First-principles data

With HSE, we obtain for CaPb3Ge2O8 (C2) (+1% uniaxial strain along [010]) a d_max from Ca to its first coordination shell of 2.528 angstrom and a mean transverse normal strain of -0.128 %.

With r²SCAN, we obtain for Au1 Ca2 Pt1 (#38) (under uniaxial strain of -1.2% in the [100] direction) a d_max from Ca to its first coordination shell of 3.119 angstrom and a mean transverse normal strain of 0.512 %.

With r²SCAN, we obtain for Ca2 In1 Pt2 (#15) (under biaxial strain of +1% in the (100) plane) a d_max from Ca to its first coordination shell of 3.764 angstrom and a strain perpendicular to the (100) plane of -1.006 %.

With r²SCAN, we obtain for Ca2Pt2GaSn3 (Cm) (at 1 GPa) a d_max from Ca to its first coordination shell of 3.833 angstrom and a volumetric change of -1.444 %.

With r²SCAN, we obtain for Ag1 Ca4 N2 Sn1 (#38) a d_max from Ca to its first coordination shell of 2.520 angstrom.